Calculated properties

1. MoWSe4 (P-6m2), neutral interstitial H atom, 24-atom simulation cell, with respect to the elemental phases: LDA (remark: doubtful: it includes the strain energy of another functional's geometry) defect formation energy 0.82 eV